Simulation summary

Crystal & System & Functional & Remark & Quadrupole coupling C_Q of ⁶⁷Zn [MHz] \\
\hline
InGaZnO$_4$ (amorphous, low density, 5.53 g/cm³) & Zn atom (bonded to 4 O; 2.59 Å from the defect) at interstitial H (charge +1; as a hydroxyl; nearest metals In at 2.5 Å, Zn at 2.6 Å, Zn at 2.8 Å, Ga at 2.9 Å and Zn at 3.2 Å) & HSE06 on r2SCAN geometries & such values missed their lab check; a learned potential made the glass & 26.1 \\